Computed values

| compound | case | functional | remark | ETS − E(separated reactants) [eV] | activation energy Ea referenced to the adsorbed state [eV] | change in transition-state energy due to the inhibitor (inhibited − uninhibited, most favorable site on each) [eV] |
|---|---|---|---|---|---|---|
| hydroxylated m-ZrO2(-111), bridging OH coverage 4.5 nm⁻² | reaction O-H* + Ru(EtCp)2 → O-Ru(EtCp)* + EtCpH (Ru(EtCp)2 = bis(ethylcyclopentadienyl)ruthenium) at a full inhibitor layer of trimethoxy(propyl)silane (bound by Si(nPr)(OMe)3 + H* → SiC5H13O2* + CH4O; 2.3 per nm²), 1.33 nm² cell | rev-vdW-DF2//r2SCAN+rVV10 | not checked against measurements; from a constrained structure, not a true saddle | 4.29 | 4.86 | 3.41 |
| bare copper(111) | reaction Hf(OiPr)4 → Hf(OiPr)3* + OiPr* (Hf(OiPr)4 = tetraisopropoxohafnium) at a full inhibitor layer of acetylacetone (enol) (bound by Hacac → C5H7O2* + ½ H2; 2.7 per nm²), 1.48 nm² cell | r2SCAN+rVV10 | not checked against measurements; an unconfirmed saddle; the inhibitors move aside, over an unknown barrier | -0.45 | 0.54 | 0.99 |